Calculated properties

| Compound | Theory | Remark | Refractive index n at λ = 633 nm |
|---|---|---|---|
| a-Zn19.4Ga14.3Hf8.4O57.8 | r²SCAN with HSE06's shift | a learned potential made the glass | 1.957 |
| a-In28.1Si6.8Sn3O62 | r²SCAN with HSE06's shift | a learned potential made the glass | 2.001 |